orthorhombic Pd$_{2}$B (110)/tetragonal AlGaAs$_{2}$ (100) [zincblende (110)] junction | r2SCAN+rVV10 | shortest distance across the interface 2.46 angstrom | interface dipole potential step ΔV -0.18 eV
tetragonal CuGaTe$_{2}$ (103)/tetragonal AgInSe$_{2}$ (103) interface, coincidence cell 2 | r2SCAN+rVV10 with dielectric-dependent hybrid r2SCAN band edges (remark: not checked against measurements) | valence-band edge of the film above that of the substrate 0.86 eV | conduction-band edge of the film above that of the substrate 0.95 eV
a-Y$_{0.7}$Si$_{0.3}$ON$_{0.43}$/InGaAs$_{2}$ stack | r2SCAN with hybrid band edges (remark: a learned potential made the glass; this method failed its lab check) | conduction-band edge of the insulator above that of the semiconductor 2.56 eV | valence-band edge of the semiconductor above that of the insulator 1.503 eV
Ga (010) on WSi-terminated W5Si3-type W$_{5}$Si$_{3}$ (110) | r2SCAN+rVV10 | work of separation (WoS) 3.42 J m-2 | effective work of adhesion min(W$_{sep}$, 2γ_metal) 2.64 J m-2 | Young contact angle θ$_{Y}$ 0 ° | equilibrium interface separation d$_{eq}$ 1.64 angstrom
tetragonal TaO$_{2}$ (110)/tetragonal ZnSiAs$_{2}$ (100) stack | r2SCAN+rVV10 with HSE06 band edges (remark: this method failed a lab check: a barrier's change between two metals on one substrate) | n-SBH 0.65 eV | p-SBH 1.04 eV
Cu (001) on lithium niobate-type LiNbO$_{3}$ (11$\bar{2}$0) | r2SCAN+rVV10 | equilibrium interface separation d$_{eq}$ 1.66 angstrom
Cmcm TlI(001) on F-43m SiGe(110) | r2SCAN+rVV10 with HSE06 band edges | valence-band edge of the film above that of the substrate -1.36 eV
P63/mmc Cr2AlC(0001) on R-3m Sb2Te3(0001) | r2SCAN+rVV10 (remark: this method failed a lab check: work of separation) | work of interfacial separation 1.96 J m-2
Y on InGaP2(110) | DFT-r2SCAN | γ$_{int}$ -3.72 J m-2
R-3c TeO3(01-12) on C2/c Ta2O5(111) | r2SCAN+rVV10 | work of interfacial separation 1.74 J m-2 | shortest distance across the interface 1.86 angstrom | interface dipole potential step ΔV 1.52 eV
HfB$_{2}$–Si (001) interface | DFT-r2SCAN | γ$_{int}$ 2.40 J m-2
orthorhombic HfGe$_{2}$ (010)/cubic Ti$_{3}$AlN (100) junction | r2SCAN+rVV10 | work of interfacial separation 2.99 J m-2 | shortest distance across the interface 2.27 angstrom | work function of the film minus that of the substrate 0.53 eV
tetragonal Mn$_{2}$Au (001)/orthorhombic BiGaO$_{3}$ (001) junction | r2SCAN+rVV10 | shortest distance across the interface 1.90 angstrom | interface dipole potential step ΔV -0.68 eV
Ti$_{3}$AlC$_{2}$–Ga$_{2}$AsP (001) interface | DFT-r2SCAN | γ$_{int}$ -0.74 J m-2
cubic GaP (110)/cubic Ge (110) interface | r2SCAN+rVV10 with HSE06 band edges | valence-band edge of the film above that of the substrate -1.11 eV; vs experiment: the interface of Ge with GaP: valence band offset = 0.8 eV (in size, (110) face, amorphous Ge on GaP(110), photoemission)
La substituting for Ti at the interface between C49-TiSi$_{2}$(010) and Si$_{0.5}$Ge$_{0.5}$(001), impurity sheet density 1.62×10¹⁴ cm⁻² | DFT-r2SCAN (remark: a lone dopant may differ; an idealized interface; this method failed its lab check) | Schottky barrier height for electrons, φ$_{Bn}$ 0.33 eV | SBH for holes 0.26 eV
ZnS$_{1-x}$Te$_{x}$ (x = 0.4375)/Zn$_{0.875}$Cd$_{0.125}$S$_{0.625}$Te$_{0.375}$ grown on GaAs(001) | HSE06 with spin–orbit coupling | conduction-band edge of the second layer above that of the first layer -0.337 eV | valence-band edge of the first layer above that of the second layer 0.007 eV | theoretical energy gap of the first layer 2.200 eV | theoretical energy gap of the second layer 1.869 eV
Pbcn W2C(010) on F-43m InP(110) | r2SCAN+rVV10 (remark: this method failed a lab check: work of separation) | work of interfacial separation 2.64 J m-2
Rh (001) on pseudobrookite-type Ta$_{3}$N$_{5}$ (110) | r2SCAN+rVV10 (remark: this method failed its lab check) | work of separation (WoS) 2.58 J m-2 | effective work of adhesion min(W$_{sep}$, 2γ_metal) 2.58 J m-2 | Young contact angle θ$_{Y}$ 99 °
a-Al$_{0.9}$Ta$_{0.1}$O$_{1.6}$/4H-SiC stack | dielectric-dependent PBE0 (remark: a learned potential made the glass) | theoretical insulator band gap 7.154 eV
BiTeI/MoS$_{2}$ heterobilayer | r2SCAN+rVV10 | binding energy between the layers 13.41 meV Å⁻² | interface spacing 3.549 angstrom | potential step due to the interface dipole -0.066 eV
tetragonal ZnP$_{2}$ (001)/cubic Sc$_{2}$O$_{3}$ (100) junction | r2SCAN+rVV10 | work of interfacial separation 0.93 J m-2 | shortest distance across the interface 1.89 angstrom | interface dipole potential step ΔV 0.94 eV
Fm-3m Ag(100) on Cmcm BaZnOS(010) | r2SCAN+rVV10 with HSE06 band edges (remark: this method failed a lab check: a barrier's change between two metals on one substrate) | n-SBH 0.72 eV | p-SBH 2.66 eV
tetragonal MgF$_{2}$ (101)/monoclinic ZrO$_{2}$ (110) junction | r2SCAN+rVV10 | work of interfacial separation 1.23 J m-2 | shortest distance across the interface 1.95 angstrom | interface dipole potential step ΔV 0.73 eV